Calculated properties

1. H₂O₂* → 2 OH* on CO-precovered Rh(111) (9.9 CO/nm²), in-plane cell area 1.01 nm²: optB88-vdW//rev-vdW-DF2 (remark: not checked against measurements) reaction energy at infinite separation of the adsorbed species -2.21 eV